formula & system & method & remark & result \\
\hline
InGaZnO$_4$ in a low-density amorphous state at 5.24 g/cm³ & O atom (bonded to 3 In at 2.05 to 2.18 Å), defect-free, quenched sample 3 & HSE06 on r²SCAN geometries & such values missed their lab check; a learned potential made the glass & electric quadrupole coupling constant C_Q of the O-17 nucleus 3.11 MHz \\
α-cristobalite SiO$_2$(101) with 4.9 Q3 silanols per nm² & etch step (*CH2)(*O)2SiF + HCl(g) → (*O)2SiClF + *CH3 (HCl breaking the Si-C back bond; CH2 in place of one of the site's O neighbours), 1.63 nm² cell & HSE06-D3(BJ)//r²SCAN+rVV10 & r2SCAN+rVV10 missed its lab check on barriers & activation barrier relative to the adsorbed state 2.40 eV; E$_{TS}$ relative to the separated reactants 1.91 eV; reverse activation barrier, E$_a$,rev 1.64 eV \\
pristine Mo(110) & ordered monolayer of the carboxylic acid C9H18O2 (R-COOH → RCOO* + ½ H2, R = octyl) & BEEF-vdW on rev-vdW-DF2 geometries & this kind of calculation missed its lab check; at one density or more, a carboxylate has bent over, and binds through its carbon too & coverage Γ of lowest E per molecule (tested at 3.58, 4.09 and 4.77) 3.58 molecules/nm² \\
W in place of one Ru atom 2.3 Å below the stepped Ru(10-15) surface & - & rev-vdW-DF2 & - & height h of W above the top atoms of the bare surface -2.25 angstrom; W displacement from the ideal lattice site 0.04 angstrom; d$_{min}$(W–Ru) 2.53 angstrom; Bader charge on W 0.90 e; maximum displacement of the host atoms 0.04 angstrom \\